According to SevenNet-0 (machine-learned potential), monoclinic AgHgAsS₃ in Cc, no. 9 (+0.8% biaxial strain in the (010) plane) has a strain energy of 0.301 meV/atom and a direction-averaged in-plane stress σip (positive for tension) of 0.250 GPa.
According to GGA-PBE, Zn4Bi3Sb in P-6m2 has an atomic volume of 25 Å3/atom.
According to GGA-PBEsol, SnBiSbTe4 in I-4m2 has a calculated bandgap energy of 0.0 eV.
According to PET-OMAD-S (machine-learned potential), hexagonal Hg₃Ga in P6₃/mmc, no. 194 has an atomic volume of 22 Å3/atom.
At the r2SCAN+rVV10 level, hexagonal Au₂AgSn in P6̄m2, no. 187 (+1.6% biaxial strain in the (0001) plane, other dimensions held) shows a calculated bandgap energy of 0.0 eV.
At the GGA-PBEsol level, hexagonal ordered Zr₀.₅Ti₀.₅N in P6̄m2, no. 187 (-1.5% biaxial strain in the (0001) plane) shows a lattice parameter along the a axis of 3.002 Å, a lattice constant c of 5.295 Å, a volumetric mass density of 6.713 g/cm³, a mean NN distance of 2.159 Å, a d_min(N–first shell) of 2.137 Å and a maximum distance from N to its first-shell neighbors of 2.227 Å.
At the GGA-PBE level, orthorhombic KLaSn₂O₆ in Amm2, no. 38 (remark: doubtful) shows a harmonic average of the effective mass of holes over crystal directions of 2.005 m_e.
At the PBE+D3(BJ) level, monoclinic WMo₂NbTe₈ in Pm, no. 6 shows an atomic volume of 24 Å3/atom.
At the MS2 level, rock-salt scandium arsenide in Fm3̄m, no. 225 shows an electronic DOS in a window of about ±0.2 eV centered on the Fermi energy of 0.117 states/eV per atom.
At the PET-OMAD-S (machine-learned potential) level, CsCl-type YAu shows a polycrystalline longitudinal sound velocity of 3.563 km s⁻¹, a transverse elastic wave velocity in the polycrystal of 1.799 km s⁻¹ and an elastic Debye temperature θD of 213.3 K.
At the MACE-MPA-0+D3(BJ) (machine-learned potential) level, monoclinic AgH₄SbO₄ in P2/m, no. 10 shows an atomic volume of 11 Å3/atom.
At the r²SCAN level, luzonite-type In₀.₂₅Ga₀.₇₅As shows a harmonic average of the effective mass of holes over crystal directions of 0.087 m_e.